{"compound": "Ga2AlAs3", "space_group": "#146", "system": "Zn-on-Al substitution (ZnAl) (site 2 of 2), 1/4 substitution", "method": "HSE06 hybrid DFT", "calculated largest gap near EF [eV]": 1.350, "calculated HOMO-LUMO energy gap ΔEHL [eV]": 0.000}
{"compound": "SbGaS2Te", "space_group": "Cc", "method": "DFT (PBEsol)", "calculated largest gap near EF [eV]": 1.052, "calculated HOMO-LUMO energy gap ΔEHL [eV]": 1.052}
{"compound": "BSF", "space_group": "#38", "method": "DD-r2SCANH", "calculated largest gap near EF [eV]": 4.959, "calculated HOMO-LUMO energy gap ΔEHL [eV]": 4.959}
{"compound": "Cs4RuO4", "space_group": "#87", "system": "N-on-O substitution (NO), 1/16 substitution", "method": "BEEF-vdW", "remark": "not the ground state", "calculated largest gap near EF [eV]": 0.428, "calculated HOMO-LUMO energy gap ΔEHL [eV]": 0.428}
{"compound": "HgZn3STe3", "space_group": "Amm2", "system": "neutral Te vacancy (next to 4 Zn), 32-atom cell", "method": "HSE03", "calculated largest gap near EF [eV]": 0.744, "calculated HOMO-LUMO energy gap ΔEHL [eV]": 0.744}
{"compound": "CdI2-type SiS2", "space_group": "#164", "system": "Ge-on-Si substitution (GeSi), 1/9 substitution", "method": "r2SCAN+D3(BJ)", "calculated largest gap near EF [eV]": 1.513, "calculated HOMO-LUMO energy gap ΔEHL [eV]": 1.513}
{"compound": "Cd2Zn3SSe4", "space_group": "#160", "method": "HSE06 hybrid DFT", "calculated largest gap near EF [eV]": 1.824, "calculated HOMO-LUMO energy gap ΔEHL [eV]": 1.824}
{"compound": "Bi3InTe6", "space_group": "#36", "system": "neutral H interstitial (H_i), periodic cell with 40 atoms", "method": "r2SCAN meta-GGA", "calculated largest gap near EF [eV]": 0.667, "calculated HOMO-LUMO energy gap ΔEHL [eV]": 0.000}